Simulation summary

CoSiV [F-43m, no. 216] by PET-OMat-S (machine-learned potential) → shear modulus (Hill average) 95.86 GPa, Young's modulus (Hill average) 246.2 GPa, elastic constant C11 315.4 GPa, elastic constant C12 127.7 GPa, elastic constant C44 97.22 GPa, Poisson's ratio (Hill average) 0.284
Co6Ru [C2/m, no. 12] by PBEsol → energy of formation 0.1 eV/atom
Pb4SnSe5 [R-3m], (11-20) surface, 4.4 Å film by PBE → electron affinity 3.3 eV
Cl2CsI2K3 [I4/mmm, no. 139] by PBEsol → mean electron mass 0.37 m_e
SeTeW [P63mc, no. 186], 2D form, N = 3 layers by rev-vdW-DF2 (remark: doubtful) → ionization energy 5.5 eV
(100)-oriented BaGeMg surface [P4/nmm, no. 129], slab thickness = 4.6 Å by PBEsol → ionization energy 2.1 eV
(11-20)-oriented GeSeSn4Te4 surface [R3m, no. 160], slab thickness = 8.7 Å by r2SCAN → surface energy 0.2 J/m2
chalcopyrite CuGaSe2 [I-42d], (110) surface, 7.9 Å film by PBEsol → electron affinity 4.1 eV; vs experiment: CuGaSe2 (I-42d): electron affinity 4 eV
FeH6Sr2 [Fm-3m, no. 225], neutral Vac_H defect, 36-atom cell, chemical potentials of the pure elements by r2SCAN → defect formation energy 1.6 eV
Hf4PtS8SeTe, 2D form by MACE-MPA-0 (machine-learned potential) (remark: doubtful: the cell and its end members may not have kept one structure) → energy of mixing from Hf4PtS8Se2 and Hf4PtS8Te2 as such sheets -2.549 meV/atom
Ge2Sc2Te5 [P-3m1, no. 164], Zn_Sc defect, substitution level 1/8 by rVV10 (remark: doubtful) → substitution energy 2.3 eV
NbO5Ta [Pm, no. 6], neutral Vac_O defect (next to 1 Nb and 2 Ta), 28-atom cell, chemical potentials of the pure elements by r2SCAN → defect formation energy 6.1 eV
Ti3Zr [P63/mmc, no. 194] by PBEsol → lattice constant a 5.971 Å, lattice constant c 4.696 Å, density 5.379 g/cm³, mean distance to the nearest neighbour 2.895 Å, shortest distance between two atoms 2.877 Å
TiSn3S4Se4 [P3m1], Al substituting for Sn (next to 6 Se), 1 in 9 by LDA (remark: doubtful: it includes the strain energy of another functional's geometry) → substitution energy -0.9 eV
CdCl4Sn [C2/m, no. 12], 2D form, N = 2 layers by HSE06@PBE → ionization energy 7.4 eV
Ge2Si4W3 [C2/m, no. 12] by PBE → density of states within about 0.2 eV of the Fermi level 0.149 states/eV per atom, shear modulus (Hill average) 170.0 GPa, Young's modulus (Hill average) 397.9 GPa
CdZnO2 [R3m], P substituting for O (next to 1 Cd and 3 Zn), 25% P by r2SCAN (remark: doubtful) → net spin moment of the cell 0.221 μB, largest spin moment on one atom 0.099 μB
Fe2Ni3 [C2/m, no. 12] by PET-OMat-S (machine-learned potential) → energy of formation 0.0 eV/atom
LaO7ScSi2 [C2, no. 5], neutral La_i defect, 33 atoms/cell by r2SCAN → computed widest gap near the Fermi level 4.043 eV, computed gap between filled and empty levels 0.808 eV
(11-20)-oriented GaO4ScZn surface [R3m, no. 160], slab thickness = 4.9 Å by HSE03 → computed smallest direct gap 3.827 eV
Ti6Ni7Ga16 [Fm-3m], neutral Ni vacancy (site 1 of 2), 29-atom cell by LDA → density of states within about 0.4 eV of the Fermi level 0.508 states/eV per atom
HfSe4Zr [P-3m1, no. 164] by PBE+D3(BJ) → computed gap between filled and empty levels 0.111 eV
Ag2Cr3S2Se4Te [P3, no. 143] by rev-vdW-DF2 (remark: doubtful: it includes the strain energy of another functional's geometry) → energy of mixing from Ag2Cr3S6Te and Ag2Cr3Se6Te in the P-62m structure -1.545 meV/atom
(100)-oriented AsOYZn surface [P4/nmm, no. 129], slab thickness = 5.9 Å by LDA (remark: doubtful: it includes the strain energy of another functional's geometry) → surface energy 1.3 J/m2